HSE06+D3(BJ) run on an O dangling bond (backed by two Al) with F in place of the O near the interface of amorphous Al2O3 on monolayer WSe2, 1.5 Å into the amorphous Al2O3 from interface 1 (remark: one site in one model; shallow levels aren't counted) finished: stable charge state across the band gap of monolayer WSe2 = 0.00 e